{"compound": "a-InGaZnO4 at a low density of 5.24 g/cm³", "system": "Ga atom (bonded to 4 O at 1.81 to 1.91 Å), pristine structure from quench run 5", "method": "r2SCAN with semicore states", "remark": "such values missed their lab check; a learned potential made the glass", "quadrupole coupling C_Q of ⁷¹Ga [MHz]": 19.8}